First-principles data

Crystal & Case & Functional & Remark & Quadrupole coupling C_Q of ¹⁷O [MHz] & Field-gradient asymmetry η \\
\hline
amorphous InGaZnO4 (cooled at 270 K/ps) & O atom (bonded to 3 In and 1 Ga at 1.84 to 2.36 Å), defect-free, quenched sample 4 & DFT (r2SCAN) & such values missed their lab check; a learned potential made the glass & 2.58 & 0.42 \\